First-principles data

| Formula | Space group | Functional | Result |
|---|---|---|---|
| Hf3Ge | P42/n, No. 86 | r²SCAN | root-mean-square Fermi velocity 1.79 10⁵ m/s; plasma frequency along a 1.22 eV; plasma frequency along b 1.22 eV; plasma frequency along c 2.51 eV |
| Li2In3Ge3 | Imm2, No. 44 | r²SCAN | root-mean-square Fermi velocity 7.28 10⁵ m/s; plasma frequency along a 4.08 eV; plasma frequency along b 3.90 eV; plasma frequency along c 4.02 eV |
| Pd4Pt2B | Fddd, No. 70 | r²SCAN | root-mean-square Fermi velocity 4.05 10⁵ m/s; plasma frequency along a 5.04 eV; plasma frequency along b 4.95 eV; plasma frequency along c 5.13 eV |
| LiAg2Sb | I4/mmm | r²SCAN | root-mean-square Fermi velocity 7.40 10⁵ m/s; plasma frequency along a 3.66 eV; plasma frequency along b 3.66 eV; plasma frequency along c 4.57 eV |
| AuHg3 | Pm-3m, No. 221 | r²SCAN | root-mean-square Fermi velocity 11.56 10⁵ m/s; plasma frequency along a 7.89 eV; plasma frequency along b 7.89 eV; plasma frequency along c 7.89 eV |
| SnTa2Se4 | R-3m, No. 166 | r²SCAN | root-mean-square Fermi velocity 4.37 10⁵ m/s; plasma frequency along a 3.99 eV; plasma frequency along b 3.99 eV; plasma frequency along c 2.42 eV |
| Sn4Sb | R-3m, No. 166 | r²SCAN | root-mean-square Fermi velocity 10.98 10⁵ m/s; plasma frequency along a 7.24 eV; plasma frequency along b 7.24 eV; plasma frequency along c 6.22 eV |
| CoGaSn | F-43m, No. 216 | r²SCAN | root-mean-square Fermi velocity 6.47 10⁵ m/s; plasma frequency along a 6.42 eV; plasma frequency along b 6.42 eV; plasma frequency along c 6.42 eV |
| MgPd2Sn | Fm-3m, No. 225 | r²SCAN | root-mean-square Fermi velocity 10.50 10⁵ m/s; plasma frequency along a 7.56 eV; plasma frequency along b 7.56 eV; plasma frequency along c 7.56 eV |
| Na7CN2 | P4/mmm, No. 123 | r²SCAN | root-mean-square Fermi velocity 7.69 10⁵ m/s; plasma frequency along a 4.65 eV; plasma frequency along b 4.65 eV; plasma frequency along c 1.15 eV; ratio of the middle to the lowest plasma frequency 4.0 |
| Sc3HfN4 | P63/mmc, No. 194 | r²SCAN | root-mean-square Fermi velocity 4.46 10⁵ m/s; plasma frequency along a 2.99 eV; plasma frequency along b 2.99 eV; plasma frequency along c 1.70 eV |
| Ba2IrB | Cmcm, No. 63 | r²SCAN | root-mean-square Fermi velocity 4.62 10⁵ m/s; plasma frequency along a 5.47 eV; plasma frequency along b 1.77 eV; plasma frequency along c 1.78 eV |
| ScTaC2 | R-3m | r²SCAN | root-mean-square Fermi velocity 7.28 10⁵ m/s; plasma frequency along a 3.83 eV; plasma frequency along b 3.83 eV; plasma frequency along c 3.60 eV |
| hexagonal Sb2Te | - | r²SCAN | root-mean-square Fermi velocity 6.26 10⁵ m/s; plasma frequency along a 1.57 eV; plasma frequency along b 1.57 eV; plasma frequency along c 0.89 eV |
| Li2CuGe | F-43m, No. 216 | r²SCAN | root-mean-square Fermi velocity 9.75 10⁵ m/s; plasma frequency along a 7.00 eV; plasma frequency along b 7.00 eV; plasma frequency along c 7.00 eV |
| Rh2Si | Fm-3m | r²SCAN | root-mean-square Fermi velocity 7.85 10⁵ m/s; plasma frequency along a 7.89 eV; plasma frequency along b 7.89 eV; plasma frequency along c 7.89 eV |
| Y4SbTe3 | P-3m1, No. 164 | r²SCAN | root-mean-square Fermi velocity 4.77 10⁵ m/s; plasma frequency along a 3.26 eV; plasma frequency along b 3.26 eV; plasma frequency along c 2.02 eV |
| Rh2Pt | Immm, No. 71 | r²SCAN | root-mean-square Fermi velocity 5.12 10⁵ m/s; plasma frequency along a 8.77 eV; plasma frequency along b 8.34 eV; plasma frequency along c 8.51 eV |
| MgGa5N6 | P31m, No. 157 | r²SCAN | root-mean-square Fermi velocity 2.45 10⁵ m/s; plasma frequency along a 2.26 eV; plasma frequency along b 2.26 eV; plasma frequency along c 2.10 eV |
| SnP | P-3m1 | r²SCAN | root-mean-square Fermi velocity 4.45 10⁵ m/s; plasma frequency along a 1.99 eV; plasma frequency along b 1.99 eV; plasma frequency along c 1.74 eV |
| Ga4GeAs3 | P-43m | r²SCAN | root-mean-square Fermi velocity 5.82 10⁵ m/s |
| NdPdSb2 | P4/nmm, No. 129 | r²SCAN | root-mean-square Fermi velocity 4.76 10⁵ m/s; ratio of the highest to the lowest plasma frequency 1.89 |
| Pt3In2S2 | R-3m | r²SCAN | root-mean-square Fermi velocity 3.09 10⁵ m/s; plasma frequency along a 1.85 eV; plasma frequency along b 1.85 eV; plasma frequency along c 1.50 eV |
| InNb2O6 | P42/mnm, No. 136 | r²SCAN | root-mean-square Fermi velocity 1.26 10⁵ m/s |